PBEsol ΔSCF on r2SCAN+rVV10 geometries run on β-Si₃N₄(0001) slab terminated by 6.0 OH and 6.0 NH per square nanometer of surface, surface N atom (bonded to 2 H and 2 Si; donating an H bond to F, donating 2 H bonds to O; 1.3 Å below the adsorbate-free surface's top heavy atom) beside intact adsorbed MoF6, adsorption density 0.67 nm⁻² (remark: its lab check passed, but had no case like this; the surface is metastable, as it has a lower form; a bond of the surface opens) finished: core-level N 1s binding energy (from the vacuum level of the adsorbate-free surface, calibrated to one measured line) = 405.60 eV, core-level N 1s binding-energy shift (relative to the substrate's own line) = 2.68 eV
PBEsol ΔSCF on r2SCAN+rVV10 geometries run on bare AlN(10-10), surface N atom (bonded to 3 Al, and to C of the adsorbate; 0.1 Å above the adsorbate-free surface's top heavy atom) beside reacted Sn(NMe2)4 (split into C4H12N2Sn (on Al and N), C2H6N (on Al and N) and C2H6N (on Al)), coverage 0.59 per nm² (remark: its lab check passed, but had no case like this; other products may be lower) finished: core-level N 1s binding energy (from the vacuum level of the adsorbate-free surface, calibrated to one measured line) = 403.17 eV, core-level N 1s binding-energy shift (relative to the substrate's own line) = 1.81 eV